crystal  case  functional  remark  E_VBM − E_vac for the upper half of the slab [eV]  E_LUMO − E_vac for the upper half of the slab [eV]
Br-substituted β-Si3N4(0001) (rearranged, initially clean, 0.7 N replaced per nm², 3 Br per replaced N)  1.50 nm² surface cell  r2SCAN+rVV10  a rebuilt layer, which a real surface needn't reach  -6.51  -3.38